Simulation summary

When RbTlHgCl6 (P312) is calculated with r2SCAN+rVV10, the electric field gradient Vzz at Cl is -11.6 ×10²¹ V/m², the chlorine electric field gradient (EFG) asymmetry parameter is 0.78, the absolute value of eQV_zz/h at the chlorine nucleus is 23.0 MHz and the maximum chlorine nuclear quadrupole resonance (NQR) frequency is 12.6 MHz.

We ran HSE06 on Al3Sn(BO3)4 (R32) and found that its calculated minimum direct energy gap is 1.08 eV and its bandgap calculated with spin–orbit coupling (SOC) is 1.06 eV.